First-principles data

Compound  Space group  System  Method  Remark  Result
Ca₃Sb₂S₄Te₂  C2/m, no. 12  neutral vacant calcium site (Va(Ca)) (site 1 of 2), 33-atom cell, from the pure elements  HSE06+D3(BJ)  doubtful: it includes the strain energy of another functional's geometry  energy of formation 7.6 eV
WSeTe  Pmmn, no. 59  -  r2SCAN+rVV10  -  volume 23 Å³/atom
IrCo₂Al₄  R3̄m, no. 166  neutral antisite cobalt on the iridium sublattice (Co(Ir)), 28-atom cell  optB88-vdW  -  N(E) within ~0.4 eV of EF 0.617 states/eV per atom
CsRbMg₂Bi₂  P4mm, no. 99  neutral vacant bismuth site (Va(Bi)) (site 2 of 2), 48-atom cell, from the pure elements  WC  doubtful: it includes the strain energy of another functional's geometry  energy of formation 3.1 eV
Mn₅NiS₈  I4̄m2, no. 119  substitutional copper on the manganese site (Cu(Mn)) (4-fold site), 1 in 10  vdW-DF-cx  -  N(E) within ~0.4 eV of EF 0.521 states/eV per atom; spin polarization P close to the Fermi level -33.69 %; M_tot per cell 15.55 Bohr magnetons; largest local magnetic moment (spin contribution) 3.203 Bohr magnetons
ZrCrMo₅P₄  Amm2, no. 38  -  SevenNet-l3i5 (machine-learned potential)  -  transverse acoustic velocity vT in polycrystalline form 2.933 km/s; Debye temperature derived from elastic moduli 400.5 K
LaGa₃(001) surface  C2/m, no. 12  20.8 Å film  r2SCAN+D4  -  electron work function 3.9 eV
CaPd₂Zn₂  P4/mbm, no. 127  substitutional platinum on the palladium site (Pt(Pd)), 1 in 12  r2SCAN  -  energy of substitution -0.5 eV
Cu3Au-type Pt₃In  -  -  HSE06  -  N(E) within ~0.4 eV of EF 0.548 states/eV per atom
SrVNiAs₂  I4̄m2, no. 119  substitutional platinum on the nickel site (Pt(Ni)), 1 in 5  BLYP  -  N(E) within ~0.4 eV of EF 0.535 states/eV per atom; spin polarization P close to the Fermi level 44.08 %; M_tot per cell 5.475 Bohr magnetons; largest local magnetic moment (spin contribution) 1.404 Bohr magnetons
AlGaO3  P61  -  r2SCAN  -  median optical transition energy 11.74 eV
Sc₄P₂SeS  C2/c, no. 15  -  PET-OMAD-S (machine-learned potential)  -  bulk modulus K 95 GPa
In₃AlN₄  Pmm2, no. 25  neutral vacant aluminum site (Va(Al)), 32-atom cell  mTASK  -  M_tot per cell 3 Bohr magnetons; largest local magnetic moment (spin contribution) 0.608 Bohr magnetons
tetragonal silicon(IV) sulfide  I4̄2d, no. 122  substitutional tungsten on the silicon site (W(Si)), 1 in 8  OFR2  -  onset energy of strong light absorption (abs. coeff. 10/μm) 2.542 eV; 589 nm reflectivity 23.12 %; n at 589 nm 2.850; k (589 nm) 0.072; n at 193 nm 2.294; k (193 nm) 1.775
YZr₂Ni₉  R3̄m, no. 166  -  HISS  -  calculated energy gap 0.0 eV
Sc₄N₂Se₃(010) surface  C2/m, no. 12  7.3 Å film  SCAN+rVV10  -  calculated minimum vertical band gap 1.786 eV